{"compound": "MgNi2H3", "space_group": "Cmce", "method": "r2SCAN", "elastic stiffness constant C44 [GPa]": 74.9, "elastic stiffness constant C55 [GPa]": 46.8, "elastic stiffness constant C66 [GPa]": 71.4}
{"compound": "MnP2S6", "space_group": "C2/c", "method": "r2SCAN", "maximum spin moment within an atomic sphere [μB]": 4.18}